We ran r2SCAN on Ga2AlAs2Sb (space group P3m1) (uniaxial strain ∥ [11-20]: +0.5%) (remark: without LO-TO splitting) and found that its highest optical phonon frequency at Γ is 335 cm⁻¹.
We ran r²SCAN+rVV10 on Cr2SbTe (space group P-6m2) (+2.4% biaxial strain in the (0001) plane) and found that its density of electronic states g(E) within roughly 0.2 eV on either side of the Fermi level is 0.294 states/eV per atom, its average electron speed at the Fermi level is 4.710 10⁵ m/s, its spin polarisation in the vicinity of the Fermi level is 91.62 %, its maximum local spin moment is 3.683 μB, its E(ε) − E(0) is 9.772 meV per atom and its average of the two in-plane principal stresses (tension taken as positive) is 2.976 GPa.